crystal; case; functional; remark; result
pristine (100) surface of TiN; "reaction AlMe2(OiPr) → C5H12AlO* + H* (by C-H scission, with the H going to the surface's N; AlMe2(OiPr) = isopropoxodimethylaluminium), 1.16 nm² supercell"; r2SCAN+rVV10; -; length of the new H-N bond in the product 1.03 Å
a-Si₃N₄ with 4.3 NH₂/nm² and 4.3 NH/nm²; "reaction iPrOH → OiPr* + H* (by O-H scission, opening one of the surface's Si-N bonds; iPrOH = isopropanol), 1.16 nm² supercell"; r2SCAN+rVV10; "its edge-sharing tetrahedra may be unusually reactive; one patch of a glass that a learned potential made; the slab has a lower form"; "length of the new H-N bond in the product 1.01 Å; length of the new O-Si bond in the product 1.66 Å"
otherwise clean AlN(11-20); "reaction NH2* → NH* + H* (decomposition of an adsorbed fragment; the group's H moves to a surface N atom that is three or more bonds from its site, and its N atom bonds to a surface Al atom that is two bonds from its site) at two bonded surface atoms (Al-NH2 and N-H), 1.07 nm² supercell"; r2SCAN+rVV10; -; "length of the new H-N bond in the product 1.02 Å; length of the new N-Al bond in the product 1.94 Å"
amorphous SiO₂ with 4.1 OH/nm²; reaction O-H* + BuCN → O-(BuCN·H)* (BuCN = pentanenitrile), 1.45 nm² supercell; r2SCAN+rVV10; "one patch of a glass that a learned potential made; the slab has a lower form"; "length of the new H-N bond in the product 1.02 Å; length of the new C-O bond in the product 1.40 Å"